Simulation summary

According to r2SCAN+U, Co2O(PO4) (space group P4122) has an E_f of -1.82 eV per atom.

At the r2SCAN+rVV10 level, rhombohedral ZnZr2N2Cl4 (space group R-3m, no. 166) shows an E_f of -1.93 eV per atom.